First-principles data

Crystal  Space group  System  Method  Remark  ²⁹Si Fermi contact term [MHz]  ²⁹Si anisotropic hyperfine parameter b (with A∥ = a + 2b) [MHz]
4H-SiC  -  point defect Cr(Si), 4H polytype, charge -2, spin 2, on the quasi-cubic site of Si, about C3v symmetry, nucleus: Si with 4 C at 1.83 to 1.92 Å, 3.09 Å from the atom with the most spin, mean of 3 alike  r2SCAN on HSE06 geometries  the isotropic part lacks core polarization  -10.4  -0.39
diamond cubic Si  -  point defect Ru(i), charge 0, spin 1, about Td symmetry, nucleus: Si with 4 Si at 2.35 to 2.36 Å, 4.52 Å from the atom with the most spin, mean of 12 alike  DD-PBE0 on HSE06 geometries  the isotropic part lacks core polarization  -9.82  -0.93
β-Si3N4  P6_3/m, hexagonal  O(N)-V(N) associate, charge +1, spin 1/2, on the N site with 3 Si at a mean 1.73 Å and the N site with 3 Si at a mean 1.74 Å, about Cs symmetry, nucleus: Si with 2 N at 1.76 Å, with the most spin  DD-PBE0 on HSE06 geometries  this charge is never the stable one; the isotropic part lacks core polarization  64.5  -31.8
α-quartz SiO2  -  As(Si)-Mg(Si) associate, charge 0, spin 1/2, about C1 symmetry, nucleus: Si with 4 O at 1.61 to 1.63 Å, 3.77 Å from the atom with the most spin  HSE06  HSE06, which gave the structure, may spread the hole too far; the isotropic part lacks core polarization  15.1  -1.30